First-principles data

crystal & symmetry & system & theory & remark & substitution energy E$_{sub}$ [eV] \\
\hline
TaTe4 & C2/c & In substituting for Ta, 1 in 6 & LDA & doubtful: it includes the strain energy of another functional's geometry & 1.64 \\
Ni3Ti-type TiPt$_3$ & - & In$_\text{Ti}$ (site 1 of 2), substitution level 1/8 & HSE06 & doubtful: it includes the strain energy of another functional's geometry & 2.37 \\
titanium hafnium tantalum selenide TiHf$_2$TaSe$_8$ & P2/m, No. 10 & Cl$_\text{Se}$ (site 2 of 4), substitution level 1/16 & optB88-vdW & doubtful: it includes the strain energy of another functional's geometry & -0.71 \\
Pb$_4$SnSe$_2$Te$_3$ & C2/m, No. 12 & As$_\text{Te}$ (site 2 of 2), substitution level 1/9 & HSE06 & doubtful: it includes the strain energy of another functional's geometry & 1.36 \\
melilite-type Ba$_2$CuGe$_2$O$_7$ & - & P$_\text{O}$ (next to 2 Ge), substitution level 1/28 & optB86b-vdW & doubtful: it includes the strain energy of another functional's geometry & 5.33 \\
mullite-type Bi$_2$Fe$_4$O$_9$ & - & Cl$_\text{O}$ (site 1 of 4), substitution level 1/18 & r2SCAN & not the ground state & 0.99 \\
chalcopyrite AgInSe$_2$ & - & Cr$_\text{In}$, substitution level 1/8 & r²SCAN+rVV10 & doubtful: it includes the strain energy of another functional's geometry & 0.95 \\
GaPSe$_4$ & P$\bar{1}$, No. 2 & S$_\text{Se}$ (site 2 of 4), substitution level 1/24 & r²SCAN+D3(BJ) & - & -0.35 \\
211 MAX phase V$_2$AlC & - & Ti$_\text{V}$, substitution level 1/16 & PBEsol & - & -0.35 \\
Pb$_7$S$_4$Se$_3$ & C2/m, No. 12 & As$_\text{Se}$ (site 2 of 2), substitution level 1/9 & r²SCAN+rVV10 & - & 1.83 \\
TlSe-type InGaSe$_2$ & I4/mcm, No. 140 & Sn$_\text{Ga}$, substitution level 1/8 & AM05 & doubtful: it includes the strain energy of another functional's geometry & 1.18 \\
Ga$_3$Al$_3$AsSb$_5$ & Pm, No. 6 & Zn$_\text{Ga}$ (site 1 of 3), substitution level 1/6 & r2SCAN & - & 0.49 \\